Calculated properties

Compound & Space group & System & Functional & Remark & Result \\
\hline
the aqueous cleavage of the Ge-O bond of Ge(OH)3-OSiH3 (a cluster model of SiGe's oxide) by water & - & no further explicit waters, etchant at 1 mol/L, direct path with no adduct & PBE0-D3(BJ)/SMD//B3LYP-D4 & this method missed its lab check; the change with temperature is unreliable & decadic logarithm of the Eyring–Polanyi rate per bond in s⁻¹ at 80 °C in neat water -3.3; decadic logarithm of the Eyring–Polanyi rate per bond in s⁻¹ at 160 °C in neat water -1.3 \\
aqueous cleavage of the Si-O bond of Si(OH)2F-OH by HO2⁻ (keeping its O-O bond) & - & 3 additional explicit water molecules, 1 M etchant, associative mechanism & DLPNO-CCSD(T)/CBS//B3LYP-D4 plus ωB97M-V/SMD solvation & this method missed its lab check; the change with temperature is unreliable & log10 k (Eyring, per bond, k in s⁻¹, 80 °C, 1 M etchant) 3.6 \\
antipolar Pbca-ZrO2 with 6.25% of the host cations replaced by scandium and 3.12% by molybdenum & - & cell and ions relaxed to zero stress, single Zr29Sc2MoO64 SQS cell & r2SCAN+rVV10 & not checked against measurements & min(apc, bpc, cpc) 5.020 Å; bpc (apc ≤ bpc ≤ cpc) 5.075 Å; longest cell edge in the pseudocubic setting 5.249 Å \\
isolated slab of 6 cation layers cleaved from bulk rutile TiO2 (P42/mnm) along the (110) plane & - & (2×1) surface supercell, unpassivated, 1 Ba_Ti + 1 V_O per 38 Å², dopants in the top cation layer & one-shot HSE06 on r2SCAN+rVV10 orbitals and geometries & the same calculation in r2SCAN+rVV10 missed its lab check & ΔE(Ba, middle → segregated site), negative if favorable -1.568 eV per Ba \\
gas-phase dissociative electron attachment e⁻ + Ti(NHMe)(NMe2)3 → Ti(NMe2)3⁻ + NHMe & - & - & ωB97M-V//ωB97X-D3(BJ) & not checked against measurements; a ground state's spin is unsure & reaction threshold energy from thermochemistry at 0 K 3.42 eV \\
Si2CN4 & Aea2, #41 & manganese-on-silicon substitution & DD-RSH-CAM & less sure for a partly filled d or f shell; this method missed its lab check & (+/0) charge transition level above the VBM 1.14 eV; (+/0) charge transition level below the CBM 6.32 eV; (0/-) charge transition level above the VBM 1.83 eV; (0/-) charge transition level below the CBM 5.63 eV; (-/2-) charge transition level above the VBM 3.32 eV; (-/2-) charge transition level below the CBM 4.14 eV \\
bare GaN(10-10) & - & reaction AlMe3 → AlMe2* + Me* (dissociative adsorption), computational cell spanning 0.99 nm^2 & r2SCAN+rVV10 & not checked against measurements & reactant adsorption energy (negative if bound) -2.17 eV; relative energy of the product (non-interacting reactants taken as zero) -2.92 eV; ΔE from isolated reactants to the product in its lowest-energy configuration found -3.24 eV \\
indium zinc oxide (amorphous, 2 In per 1 Zn) & - & 48 In atoms, quenched, defect-free, sample ID 4 & r²SCAN & such values missed their lab check, which had only other elements; a learned potential made the glass & avg. ¹¹⁵In QCC magnitude (C_Q, all sites) 202 MHz; average absolute ¹¹⁵In NQCC (C_Q) across the 25 sites bonded to 5 O atoms 224 MHz; average absolute ¹¹⁵In NQCC (C_Q) across the 20 sites bonded to 6 O atoms 174 MHz \\